Compound; Space group; Method; Remark; Result
AgCrO4; No. 85; r2SCAN+U; -; "largest site-resolved magnetic moment 0.35 μ_B; magnetization 0.00 T; energy change from FM to the most stable non-FM ordering -28 meV per magnetic atom"
CaNiO4Sc; No. 14; r2SCAN+U; -; "largest site-resolved magnetic moment 1.05 μ_B; magnetization 0.00 T; energy change from FM to the most stable non-FM ordering -7 meV per magnetic atom"
MnTe2Ti; No. 164; r2SCAN; -; "largest site-resolved magnetic moment 4.31 μ_B; magnetization 0.00 T; magnitude of the spin polarization at the Fermi level 0.00 %; energy change from FM to the most stable non-FM ordering -126 meV per magnetic atom"
CrHoO4; No. 14; r2SCAN; 4f moments left out; "largest site-resolved magnetic moment 0.76 μ_B; magnetization 0.16 T; energy change from FM to the most stable non-FM ordering 2 meV per magnetic atom"
AgSb2TaTe6; No. 11; r2SCAN+rVV10; the magnetic order is undecided; "largest site-resolved magnetic moment 0.51 μ_B; magnetization 0.03 T; magnitude of the spin polarization at the Fermi level 14 %; energy change from FM to the most stable non-FM ordering 0.0 meV per magnetic atom"
CoO4Sn; No. 60; r2SCAN+U+rVV10; -; "largest site-resolved magnetic moment 0.97 μ_B; magnetization 0.00 T; energy change from FM to the most stable non-FM ordering -12 meV per magnetic atom"
AlCu2FeO5; No. 63; r2SCAN+U; -; "largest site-resolved magnetic moment 3.63 μ_B; magnetization 0.00 T; magnitude of the spin polarization at the Fermi level 0.00 %; energy change from FM to the most stable non-FM ordering -77 meV per magnetic atom"
Ir2O7Si; No. 17; r2SCAN+rVV10; the magnetic order is undecided; "largest site-resolved magnetic moment 0.16 μ_B; magnetization 0.02 T; magnitude of the spin polarization at the Fermi level 18 %; energy change from FM to the most stable non-FM ordering 0.0 meV per magnetic atom"